* aqueous [Sc(C6H4O2)(OH)(H2O)3], distorted octahedral, singlet, ligand bound by 2 phenolic O; ligand, in any protonation state: catecholate: B3LYP-D4/C-PCM with no outer waters bond length from Sc to the phenolic O of the ligand 2.052 angstrom, Sc–O(hydroxide) bond distance 1.979 angstrom, length of the shortest Sc–OH₂ bond 2.246 angstrom, max. scandium–water bond length r(Sc–O_w) 2.290 angstrom